ωB97X-D3(BJ) gives gaseous Cu(NH2)2⁺ (singlet, rearranged, cation of: diamidocopper) a shortest Cu-N distance of 1.966 Å.